First-principles data

Within HSE06 hybrid DFT, NaNbWO6 (space group P-42_1m) is found to have a ΔEf of -2.40 eV atom⁻¹.
Zr2TiSe6 (space group P-31m) was studied in PET-OMat-S (machine-learned potential) (remark: doubtful: it includes the strain energy of another functional's geometry), where its ΔEf equals -1.25 eV atom⁻¹.
HfTiFe3Sb2 (space group R3m) was studied in HSE06 hybrid DFT, where its ΔEf equals 0.00 eV atom⁻¹.
Within DFT (PBEsol), Pt2Cu3Al5 (space group P4/mmm) is found to have a ΔEf of -0.51 eV atom⁻¹.
Within MACE-MPA-0 (machine-learned potential), Nb3Co (space group P4/mmm) is found to have a ΔEf of 0.01 eV atom⁻¹.
Within TM, Cd7HgSe7Te (space group P3m1) (remark: doubtful: it includes the strain energy of another functional's geometry) is found to have a ΔEf of -0.44 eV atom⁻¹.
KAg2BiCl6 (space group R-3) was studied in DFT-LDA (remark: doubtful: it includes the strain energy of another functional's geometry), where its ΔEf equals -1.09 eV atom⁻¹.
Within MS0, TaNi6Si (space group P4/mmm) (remark: doubtful: it includes the strain energy of another functional's geometry) is found to have a ΔEf of -0.33 eV atom⁻¹.